Simulation summary

[HISS] Zr2TiN (space group Immm), neutral interstitial C atom, simulation box of 36 atoms: density of states N(E) averaged over approximately EF ± 0.4 eV = 0.371 states/eV per atom
[HISS] SnSi6CGe6 (space group P1), neutral Ge vacancy defect (site 2 of 6), simulation box of 28 atoms: density of states N(E) averaged over approximately EF ± 0.4 eV = 0.097 states/eV per atom
[GGA-PBEsol] La3Pd3Ag3Al5Ga (space group Cm), close pair: density of states N(E) averaged over approximately EF ± 0.4 eV = 0.662 states/eV per atom, defect–defect interaction energy (negative if attractive) = 0.009 eV
[r2SCAN+rVV10] Ag2Cu3NiSn2 (space group Pmm2), neutral Ni-on-Ag antisite, simulation box of 32 atoms: density of states N(E) averaged over approximately EF ± 0.4 eV = 0.372 states/eV per atom
[HSE03] RuZnSn4 (space group I4/mcm), neutral Zn-on-Sn antisite, simulation box of 24 atoms (remark: doubtful): density of states N(E) averaged over approximately EF ± 0.4 eV = 0.189 states/eV per atom
[r²SCAN] TiNbCo8Al2 (space group P3m1), neutral Ti-on-Al antisite (next to 3 Al, 12 Co and 1 Ti), 36-atom cell (remark: doubtful): density of states N(E) averaged over approximately EF ± 0.4 eV = 1.035 states/eV per atom, degree of spin polarisation around EF = -37.89 %, cell spin magnetic moment = 31.03 μB, maximum site-projected spin moment = 1.835 μB
[GGA-PBEsol] Mg2Hf2Ti (space group I4/mmm): density of states N(E) averaged over approximately EF ± 0.4 eV = 0.747 states/eV per atom
[HSE] TaNbCo (space group Fmmm): density of states N(E) averaged over approximately EF ± 0.4 eV = 0.597 states/eV per atom
[GGA-PBEsol] Nb3MoRu2 (space group P4/mmm): density of states N(E) averaged over approximately EF ± 0.4 eV = 0.854 states/eV per atom
[r2SCAN+rVV10] Y6CoCu5 (space group C2/m), Au substitutional on Cu (site 2 of 3), site fraction 1/10: density of states N(E) averaged over approximately EF ± 0.4 eV = 0.652 states/eV per atom
[r2SCAN+SOC] Ba2MgAu4Ge3 (space group C222), In substitutional on Ge (5-fold site), site fraction 1/9: density of states N(E) averaged over approximately EF ± 0.4 eV = 0.422 states/eV per atom
[GGA-PBEsol] Ta4Nb3V (space group P4/mmm), Pb substituting for Nb (14-fold site), 1 in 12: density of states N(E) averaged over approximately EF ± 0.4 eV = 1.229 states/eV per atom
[vdW-DF-cx] PtPdTe3S, Au substitutional on Pt in a sheet, site fraction 1/4: density of states N(E) averaged over approximately EF ± 0.4 eV = 0.477 states/eV per atom
[LDA] Y4Bi3PS4 (space group I-42m) (remark: doubtful): density of states N(E) averaged over approximately EF ± 0.4 eV = 0.102 states/eV per atom
[HSE12] Ta3Mo2 (space group I4/mmm): density of states N(E) averaged over approximately EF ± 0.4 eV = 0.697 states/eV per atom
[r²SCAN] CeC3O6H3 (space group R3m), neutral interstitial Li atom, simulation box of 26 atoms: density of states N(E) averaged over approximately EF ± 0.4 eV = 0.224 states/eV per atom, degree of spin polarisation around EF = 85.95 %, cell spin magnetic moment = 3 μB, maximum site-projected spin moment = 1.092 μB
[HLE17] HfGa2-type TiAl2: density of states N(E) averaged over approximately EF ± 0.4 eV = 0.485 states/eV per atom
[N12] Ti4TaAl2C3 (space group R3m): density of states N(E) averaged over approximately EF ± 0.4 eV = 0.366 states/eV per atom
[HSE] Ru2PtGa3 (space group P4/mmm), neutral Pt vacancy, 24-atom cell: density of states N(E) averaged over approximately EF ± 0.4 eV = 0.268 states/eV per atom
[LDA] NiCo2Se4 (space group I41/amd), Sb substitutional on Se, site fraction 1/16: density of states N(E) averaged over approximately EF ± 0.4 eV = 0.619 states/eV per atom
[HSE] Hf2Zr5NbN8 (space group P2/m): density of states N(E) averaged over approximately EF ± 0.4 eV = 0.268 states/eV per atom
[r²SCAN] A15 Nb3Ir, Lu substitutional on Ir, 6.25% Lu doping: density of states N(E) averaged over approximately EF ± 0.4 eV = 0.682 states/eV per atom
[HSE] RuPt (space group P4/nmm), neutral Ru vacancy defect, simulation box of 36 atoms: density of states N(E) averaged over approximately EF ± 0.4 eV = 0.740 states/eV per atom
[r2SCAN+D4] Sr3Zn3Al (space group P-1), neutral Zn vacancy defect (next to 2 Zn), simulation box of 28 atoms: density of states N(E) averaged over approximately EF ± 0.4 eV = 0.661 states/eV per atom